Calculated properties

Compound, Case, Method, Remark, Nuclear quadrupole coupling constant C_Q of ⁶⁷Zn [MHz], Quadrupolar asymmetry parameter η_Q
low-density a-InGaZnO4 (ρ = 4.75 g/cm³), "Zn atom (bonded to 4 O; to 3 O without the defect; 2.33 Å from the defect) at an O vacancy holding one H (charge +1; as H on metal; the missing O was bonded to 2 Ga and 1 Zn; nearest metals Ga at 1.7 Å, Ga at 1.9 Å, Zn at 2.3 Å, Ga at 3.6 Å and In at 3.8 Å)", DFT (r2SCAN), such values missed their lab check; a learned potential made the glass, -31.3, 0.51